[r²SCAN with half a core hole] amorphous In-Zn oxide (In:Zn = 1:2), O atom (neighbours Zn at 2.01 Å (which has 4 O), Zn at 2.01 Å (4 O), Zn at 2.04 Å (4 O), In at 2.21 Å (6 O)), defect-free, quenched sample 7, 1 eV broadening, energy scale calibrated to ZnO's measured peak (remark: such values missed their lab check; a learned potential made the glass): onset of the O K-edge absorption (where the cross-section reaches 0.25 Mb) = 531.90 eV, centroid of the O K-edge absorption (over 528 to 548 eV) = 538.25 eV, peak energy of the O K-edge absorption (the only peak) = 535.3 eV
[r²SCAN+rVV10//rev-vdW-DF2] elementary step Al(C₂H₅)₂* + * → Al(C₂H₅)* + C₂H₅* on Al-terminated NiAl(100) (remark: the same calculation in rev-vdW-DF2 missed its lab check): activation barrier from the adsorbed reactant = 0.21 eV
[r²SCAN] interstitial Cu near the a-HfO₂/a-In₃GaZn₂O₈ interface, within the a-In₃GaZn₂O₈ film, 0.5 Å away from interface no. 2, (4 O, 1 Zn)-coordinated at net charge +3, (2 O, 1 Zn)-coordinated at net charge +1 (remark: one site in one model; the glass itself may hold the carrier; includes a wider rearrangement of the stack; not converged with the cell's size): transition level above valence band of amorphous In3GaZn2O8 (+3/+2) = 0.19 eV
[r²SCAN] ordered Ga₀.₇₅Al₀.₂₅P in P4̄3m, W on the Al site (W_Al), alloy with ordered site occupancies: Bader charge of the W atom (defect charge +1) = 1.16 e, Bader charge of the W atom (defect charge 0) = 1.03 e, Bader charge of the W atom (defect charge -1) = 0.89 e
[r²SCAN with HSE06 band edges] ordered In₀.₂₅Al₀.₇₅As in P4̄3m, W on the Al site (W_Al), alloy with ordered site occupancies (remark: a further charge may be stable): lowest stable charge = -1 e
[RPBE on r²SCAN+rVV10 geometries] metal-ferroelectric-metal stack of (001)-oriented P4mm PbZr₀.₅Ti₀.₅O₃ and Rh(001) electrodes at zero bias, 16 cation planes thick, ending in (Zr,Ti)O2 below and PbO above, ordered alloy, fcc Rh strained to fit the film, single domain (remark: not checked against measurements; the electrode is strained by up to 6.0%; an interface reacted; such voltages were far off in lab checks, mostly with the wrong sign): built-in voltage (top electron barrier minus bottom, at zero displacement field) = 0.10 V
[r²SCAN with a full core hole] amorphous InGaZnO_x (In/Ga/Zn molar ratio 1/1/2), O atom (neighbours Ga at 1.91 Å (which has 4 O), Ga at 1.98 Å (4 O), In at 2.19 Å (5 O), In at 2.26 Å (6 O); 2.0 Å from the defect) at an O vacancy (charge +2; the missing O was bonded to 1 In and 2 Ga; nearest metals Ga at 1.8 Å, In at 2.4 Å, Ga at 2.7 Å, Ga at 3.2 Å and In at 3.6 Å), 1 eV broadening applied, energy calibrant: measured ZnO peak (remark: not checked against measurements; a learned potential made the glass): peak cross-section of the O K-edge absorption (1st of 2 peaks) = 1.61 Mb, peak cross-section of the O K-edge absorption (2nd of 2 peaks) = 0.76 Mb
[r²SCAN on HSE06 geometries] MgO in Fm-3m, Ga on Mg's site next to Sc on Mg's site, charge -1, spin 1/2, about C2v symmetry, nucleus: Sc with 6 O at 2.15 to 2.32 Å, part of the defect and with the most spin (remark: transition-metal guests' couplings missed their lab check; the orbital term is left out, and may be large): isotropic ⁴⁵Sc hyperfine coupling a = -45.4 MHz, axial ⁴⁵Sc hyperfine coupling b (A∥ = a + 2b) = -32.5 MHz
[PBEsol on HSE06 geometries] wurtzite GaN in P6₃mc, Mn on the Ga site paired with a N vacancy defect (Mn_Ga–Vac_N), charge +1, spin 2, about Cs symmetry, nucleus: Ga with 4 N at 1.94 to 1.96 Å, 3.13 Å from the atom with the most spin, mean of 2 alike (remark: the isotropic part lacks core polarization): isotropic ⁶⁹Ga hyperfine coupling a = 20.7 MHz, axial ⁶⁹Ga hyperfine coupling b (A∥ = a + 2b) = 1.35 MHz
[HSE] interstitial C near the a-HfO₂/a-InGaZn₄O₇ interface, 1.1 Å into the amorphous InGaZn4O7 from interface 2, bonded to 3 O at charge +4, bonded to 1 In + 2 O at charge 0 (remark: one site in one model; the defect moves or rebonds away from this site): net spin moment (charge state +1) = 1 μB, length of the C atom's shortest bond, to O (charge state +1) = 1.182 Å, intrinsic atomic orbital (IAO) charge of the C atom (charge state +1) = -0.07 e, largest Hirshfeld spin of one atom, on C (charge state +1) = 0.38 μB
[r²SCAN] Gd-doped antipolar orthorhombic Pbca Hf₀.₅Zr₀.₅O₂ with 12.5% Gd on the cation sites and 3.12% charge-compensating O vacancies on the O sites, in-plane cell vectors of the polar phase's (001) plane scaled by -2% biaxial strain, own orientation of lowest energy, one special quasi-random Hf₁₄Zr₁₄Gd₄O₆₂ cell (remark: not checked against measurements): energy relative to the polar Pca21 film = -29.0 meV per formula unit
[TASK on r²SCAN geometries] crystalline InGaZnO₄ (R3m) at a substitutional Ce doping level of 1.4×10²¹/cm³ (In-site fraction 11.1%), crystalline, separate Ga and Zn layers, periodic dopants (q = 0), undoped r2SCAN cell, w/o SOC (remark: not checked against measurements; dopant states pin the Fermi level, so the carrier count is an estimate): share of the conduction band edge on Ce = 0.4 %, spin splitting of the conduction band edge (minority minus majority) = 0.006 eV
[LAK + Landauer transport] H at the Σ3 (112)[11̄0] twin (coherent, symmetric tilt) in bcc W, interstitially segregated, 2.71 solute atoms per square nanometre (remark: the same calculation in r2SCAN missed its lab check on pure metals' clean boundaries; may not be converged): specific resistance added to the clean boundary's = -0.020 fΩ m², specific resistance = 1.08 fΩ m², mean electron reflection probability = 44.2 %, Landauer conductance per area = 0.4080 ×10¹⁵ S/m²
[r²SCAN] amorphous In-Ga-Zn oxide (In:Ga:Zn = 3:1:2), Ga atom (bonded to 5 O; 2.95 Å from the defect) at interstitial H (charge +1; as a hydroxyl; nearest metals Zn at 2.5 Å, In at 2.5 Å, In at 2.8 Å, In at 2.9 Å and Ga at 2.9 Å) (remark: not checked against measurements; a learned potential made the glass; without the cell's charged background, about 0.2 eV higher per unit of positive charge; with the core hole its sign may differ): initial-state Ga 1s binding-energy shift (relative to its element's mean in the defect-free film) = 0.11 eV, initial-state Ga 1s binding-energy shift (relative to the same atom without the defect) = 0.04 eV
[DD-PBE0 on r²SCAN geometries] interstitially incorporated K in amorphous Sc₂O₃, E_F = E_g/2 above the VBM (remark: not checked against measurements; a learned potential made the glass): most stable charge state = 1 e
[HSE06 on r²SCAN geometries] Zn₂SnO₄ (P₄₁₂₂) with 12.5% of the Zn sites occupied by Ce (3.1×10²¹ cm⁻³), ordered array of neutral impurities, 4 nearest-neighbor O, pure host's r2SCAN lattice, spin-orbit coupling neglected (remark: not checked against measurements): shift on doping of the lowest level into which the valence band edge splits (minority spin) = -0.300 eV, spectral weight of the lowest level into which the valence band edge splits (minority spin) = 18 %, shift on doping of the second-lowest level into which the valence band edge splits (minority spin) = -0.214 eV, spectral weight of the second-lowest level into which the valence band edge splits (minority spin) = 8 %, shift on doping of the third-lowest level into which the valence band edge splits (minority spin) = -0.053 eV, spectral weight of the third-lowest level into which the valence band edge splits (minority spin) = 10 %
[ωB97M-V//ωB97X-D3(BJ)] gas-phase oxidative addition Rh(C₂H₄)₂(acac) + HF → RhH(C₂H₄)₂(acac)F, acac: acetylacetonate (remark: this method missed its lab check on activation energies): activation enthalpy at 298 K (from separated reactants, singlet path) = 154.7 kJ/mol
[HSE06 on r²SCAN geometries] amorphous In-Zn oxide (In:Zn = 1:1), In atom (bonded to 5 O; 3.54 Å from the defect) at interstitial H (charge -1; as H on metal; nearest metals Zn at 1.7 Å, Zn at 1.8 Å, Zn at 2.8 Å, Zn at 3.1 Å and In at 3.5 Å) (remark: such values missed their lab check, which had only other elements; a learned potential made the glass; usually not the lowest form at this charge): quadrupole coupling C_Q of ¹¹⁵In = 217 MHz
[TASK on r²SCAN+rVV10 geometries] hexagonal 2H-MoS₂ (P63/mmc) with Mo sites 4.17% occupied by Ru (7.7×10²⁰ dopants/cm³), bulk, neutral dopants in a periodic supercell, pristine r2SCAN+rVV10 lattice constants, C2v site symmetry, SOC neglected (remark: not checked against measurements; another form is close in energy, and other methods may prefer it): energy of the conduction valley at K relative to the valley between Γ and K (undoped host) = -0.071 eV, change on doping in the energy of the conduction valley at K relative to the valley between Γ and K = -0.100 eV
[r²SCAN] IrAl in Pm-3m, Mo on Al's site (remark: not checked against measurements; the ideal crystal is unstable in this method): solution energy (against bulk Mo and bulk Al) = 3.69 eV
[rev-vdW-DF2//r²SCAN+rVV10] Si0.5Ge0.5(100)-(2×1), with one F on each dimer atom, etch step F2(g) → F (on a further Si) + F (on the site's own Si), with the surface's Ge-Si and Si-Ge parted (the first reaction of F2 near the Si-Si back bond of (*Ge)(*Si)SiF2; once the site has reacted with 1 F2), at a site with one Si that starts bonded to F at 1.59, F at 1.59, Si at 2.34 and Ge at 2.38 Å, 1.22 nm² cell (remark: r2SCAN+rVV10 missed its lab check on barriers; another bond may react more easily; one random arrangement of the alloy; the saddle may be that of another motion): activation barrier (from the adsorbed state) = 0.03 eV, transition-state energy (relative to the separated reactants) = -0.10 eV, reverse barrier = 6.83 eV, overall barrier (largest rise from any state to a later one) = 0.03 eV
[r²SCAN+rVV10] Ca-doped t-HfO₂ (P42/nmc) with 3.12% cation substitution, 1.56% charge-compensating and 3.12% uncompensated O vacancies per O site, fully relaxed, single Hf₃₁CaO₆₁ SQS (remark: the tetragonal cell is distorted, and is tetragonal only on average): density = 10.291 g/cm³, effective polar phonon frequency = 222 cm-1
[r²SCAN] ZB InP, N on the P site paired with a P vacancy defect (N_P–Vac_P), charge -1, C1 symmetry, local vibrational mode: the 3rd highest of 3: share of the mode's kinetic energy (on the defect's N) = 0.91, angle of the motion from a ⟨111⟩ direction (for the defect's N) = 7 degrees
[ωB97M-V/SMD//B3LYP-D4 with no outer waters] aqueous species Ce(C₆H₄NO₂)(H₂O)₇²⁺, capped square antiprismatic, doublet, ligand bound by 1 carboxyl O and 1 ring N; ligand, in any protonation state: picolinate: Wiberg bond order from Ce to the ligand's carboxyl O = 0.42, Wiberg bond order from Ce to the ligand's ring N = 0.30, lowest Wiberg bond order from Ce to water = 0.27, highest Wiberg bond order from Ce to water = 0.29
[G0W0@ωB97X-D3(BJ)//ωB97X-D3(BJ)] gaseous FeI(CO)2, name: dicarbonyliodoiron (remark: not checked against measurements): binding energy of occupied level 1 (counted from the highest, with levels of like energy grouped) = 8.0 eV, binding energy of occupied level 2 (counted from the highest, with levels of like energy grouped) = 8.3 eV, binding energy of occupied level 3 (counted from the highest, with levels of like energy grouped) = 8.5 eV, binding energy of occupied level 4 (counted from the highest, with levels of like energy grouped) = 8.9 eV, binding energy of occupied level 5 (counted from the highest, with levels of like energy grouped) = 9.1 eV, binding energy of occupied level 6 (counted from the highest, with levels of like energy grouped) = 9.3 eV
[optB86b-vdW on r²SCAN geometries] VN in P-6m2, Fe on V's site, rich limits set by the pure elements or spontaneous vacancies, ignoring other compounds (remark: not checked against measurements): solution energy (V-rich, Fe from bulk Fe) = 2.79 eV, solution energy (N-rich, Fe from bulk Fe) = 0.05 eV
[harmonic transition-state theory on optB88-vdW//rev-vdW-DF2] reaction Ru(Me-amd)2(CO)2* → Ru(Me-amd)2(CO)* + CO* on Ru(10-15) precovered with 5.9 CO per nm², 1.69 nm² cell, Me-amd: N,N'-dimethylacetamidinate (remark: the same calculation in rev-vdW-DF2 missed its lab check on clean surfaces' barriers; the saddle has no imaginary mode on a rigid slab; may be too fast, as any rise to the separated fragments isn't counted): log10 of the forward rate constant in s⁻¹ (200 °C) = 8.2, log10 of the forward rate constant in s⁻¹ (300 °C) = 9.0, log10 of the forward rate constant in s⁻¹ (400 °C) = 9.5
[r²SCAN] an extra N atom in amorphous Ru37Ta37N26, in one cell, at the most stable site, with nearby atoms Ru 2.00, Ta 2.04, Ta 2.05, Ta 2.06 Å away (remark: a learned potential made the glass): Bader charge of N = -1.44 e, rough partial volume of N = 5.3 Å³, largest displacement of a host atom (one of Ru) = 0.61 Å
[r²SCAN] V at the Σ5 (210)[001] symmetric tilt grain boundary in bcc Mo, one solute atom per 0.89 nm² (remark: not checked against measurements; the fracture surfaces are metastable): free-surface segregation energy from a substitutional site in bulk Mo (negative if bound) (solute at its most stable site on either fracture surface) = -0.09 eV
[GGA-PBEsol] vacancy-compensated La-doped Pca2₁ ZrO₂, La on 6.25% of cation sites and vacancies on 1.56% of O sites, in-plane cell vectors of the polar phase's (111) plane scaled by 0% biaxial strain, own orientation of lowest energy, one special quasi-random Zr₃₀La₂O₆₃ cell (remark: not checked against measurements): theoretical band gap (counting any defect levels) = 3.39 eV
[PW6B95-D3(BJ)//ωB97X-D3(BJ)] encounter complex for gas-phase conversion of WOF₄ and SiH₂I₂ into WOF₃I and SiH₂FI by ligand exchange, singlet spin state (remark: not checked against measurements): enthalpy at 298 K relative to the separated reactants = -28.8 kJ/mol
[LAK on r²SCAN geometries] amorphous InGaZnO_x (In/Ga/Zn molar ratio 2/1/3), O atom (bonded to 2 In and 2 Zn; 2.64 Å from the defect) at an O vacancy holding one H (charge +1; as H on metal; the missing O was bonded to 3 In and 1 Zn; nearest metals In at 2.0 Å, In at 2.1 Å, Zn at 2.5 Å, In at 2.6 Å and Zn at 3.2 Å) (remark: such values missed their lab check; a learned potential made the glass): quadrupole coupling C_Q of ¹⁷O = -2.73 MHz